Calculated properties

We ran r2SCAN+D3(BJ) on KNaSb2O6 (R3) (remark: doubtful: it includes the strain energy of another functional's geometry) and found that its energy of mixing from NaSbO3 and KSbO3 in the R-3 structure is 23.29 meV/atom.